Computed values

[r2SCAN] Zn2Mg3S3Se2 in R3m, same cell size and shape as Cd3Zn2S3Se2: computed band gap = 2.4 eV
[r2SCAN+D3(BJ)] Ga2SeS in P3m1, +1% strain applied along the [1-100] axis: energy relative to the unstrained cell = 0.733 meV/atom, uniaxial stress, positive in tension = 1.013 GPa